First-principles data

PBEsol predicts that B2 VRu [Pm-3m] has a density of states within about 0.2 eV of the Fermi level of 1.526 states/eV per atom and a mean Fermi velocity of 3.147 10⁵ m/s.